[LDA] rutile VO2 [P42/mnm], (100) surface, 4.5 Å film: DOS within ~0.2 eV of E_F = 0.422 states/eV per atom, spin polarization around the Fermi energy = 98.02 %, largest local magnetic moment (spin contribution) = 1.159 Bohr magnetons
[r²SCAN] Pt3Zn2 [R-3m], (0001) surface, 10.6 Å thick film: DOS within ~0.2 eV of E_F = 0.477 states/eV per atom
[LDA] CsCl-type ScAg, (110) surface, 9.6 Å thick film: DOS within ~0.2 eV of E_F = 1.102 states/eV per atom
[r2SCAN+SOC] Sc3Ru2Pt [P4/mmm]: DOS within ~0.2 eV of E_F = 0.418 states/eV per atom